First-principles data

When a near-interface Si dangling bond with three Si back-bonds at HfSiO4/Si(001) (0.6 Å into the Si from interface 1, the upper (001) face of Si against HfSiO4, total charge 0, reaction: Si• + H2S → Si-SH + H) is calculated with HISS (remark: one path at one site in one model; a route with other bond changes is lower; the released atom ends up bonded, not free; an end point may not be fully relaxed; more than one step, with one saddle converged; not checked against measurements), the ΔE_TS vs. DB⁰ + H2S(g) is 1.32 eV.